Computed values

Q: What does rev-vdW-DF2 give for the reaction 1/2 [RuCl4]2(g) → Ru(s) + 2 Cl2(g) (remark: this method missed its lab check, putting depositions too far uphill)?
A: The electronic contribution to the reaction energy is 2.06 eV, the ΔG_rxn (200 °C, each gas at 1 bar) is 1.12 eV, the ΔG_rxn (300 °C, each gas at 1 bar) is 0.94 eV and the ΔG_rxn (400 °C, each gas at 1 bar) is 0.76 eV.

Q: What does r2SCAN+rVV10//rev-vdW-DF2 give for the reaction MoO2I2(g) + 2/3 NH3(g) → Mo(s) + 1/3 N2(g) + O2(g) + 2 HI(g) (remark: this method missed its lab check, putting depositions too far uphill)?
A: The electronic contribution to the reaction energy is 6.04 eV, the ΔG_rxn (200 °C, each gas at 1 bar) is 4.76 eV, the ΔG_rxn (300 °C, each gas at 1 bar) is 4.55 eV and the ΔG_rxn (400 °C, each gas at 1 bar) is 4.34 eV.